Within BLYP, Hf2Ta3C5 (No. 166) is found to have a density of states N(E) averaged over approximately E_F ± 0.4 eV of 0.273 states/eV per atom.
Al3Ag (Pm-3m) was studied in MS2, where its density of states N(E) averaged over approximately E_F ± 0.4 eV equals 0.371 states/eV per atom.
A C-for-N substitution in Ca2N (No. 166) (8.33% C) was studied in PBEsol, where its density of states N(E) averaged over approximately E_F ± 0.4 eV equals 0.344 states/eV per atom.
Within PBEsol, Heusler ScCu2In is found to have a density of states N(E) averaged over approximately E_F ± 0.4 eV of 0.360 states/eV per atom.
TaW2HfSe8 (P-6m2) was studied in LAK, where its density of states N(E) averaged over approximately E_F ± 0.4 eV equals 0.256 states/eV per atom.
Within PBE, a Pb-for-Ca substitution in perovskite CaNiH3 (1 in 8) is found to have a density of states N(E) averaged over approximately E_F ± 0.4 eV of 0.178 states/eV per atom.
A Pb-for-Ag substitution (site 1 of 2) in Ag3Sb (No. 59) (8.33% Pb) was studied in PBEsol, where its density of states N(E) averaged over approximately E_F ± 0.4 eV equals 0.303 states/eV per atom.
Within PBEsol, Ba substituting for Y in rock-salt YP (Fm-3m) (1 in 16) is found to have a density of states N(E) averaged over approximately E_F ± 0.4 eV of 0.174 states/eV per atom.